Q: What does r2SCAN+D3(BJ)-ATM give for Zn2TaN3 (Cmc21)?
A: The heat of formation is -0.70 eV per atom.

Task: estimate the PET-OMAD-S (machine-learned potential) result for GeSi₉ (I-4, tetragonal).
Answer: B_0 86 GPa

Task: estimate the PBEsol result for KRb3BrCl3F4 (Amm2).
Answer: shear modulus (VRH average) 8.45 GPa, Hill Young's modulus E_H 22.44 GPa, maximum zone-centre phonon frequency ω_max of the modelled cell 413.9 cm-1, enthalpy of mixing ΔH_mix from the Amm2 end members KRb₃Cl₄F₄ and KRb₃Br₄F₄ -0.266 meV per atom, Poisson's ratio ν_H in the Hill approximation 0.328 and polycrystalline longitudinal elastic wave velocity v_l 3.217 km/s

Q: What does PBEsol+D3(BJ)+SOC give for AlCaCu₂S₄ (I-42m, tetragonal) (remark: doubtful: the average over energy may be far from the value at the Fermi level itself, and can even change the other way)?
A: The density of states within about 0.2 eV of the Fermi energy is 0.391 states/eV per atom.

Task: estimate the HSE06+D3(BJ) result for 1T-Te₂V (biaxially strained by -3% in the (0001) plane).
Answer: lowest zone-centre optic mode frequency (negative when imaginary) 100.5 cm-1

Task: estimate the revTPSS result for GeRuSn (F-43m, cubic).
Answer: heat of formation -0.01 eV per atom

Q: What does PBEsol give for CaCd₄Se₆Sr (C2, monoclinic) (remark: doubtful)?
A: The mean electronic dielectric constant ε_∞ is 9.496 and the long-wavelength refractive index n_∞ averaged over polarisation directions is 3.082.

Q: What does GW (G0W0 from r2SCAN) give for Cd₃Mg₃Se₂Te₄ (P3m1, trigonal) (biaxially strained by +0.5% in the (0001) plane)?
A: The calculated minimum direct energy gap is 2.067 eV.